{"compound": "monoclinic InHfTi2N4", "space_group": "P2/m, No. 10", "method": "PBEsol", "density of states within about 0.2 eV of the Fermi energy [states/eV per atom]": 0.461}
{"compound": "rhombohedral FeCo3Ni3", "space_group": "R3m, No. 160", "method": "PBEsol", "density of states within about 0.2 eV of the Fermi energy [states/eV per atom]": 1.220, "spin polarization around the Fermi energy [%]": -63.10, "maximum local spin moment [Bohr magnetons]": 2.242}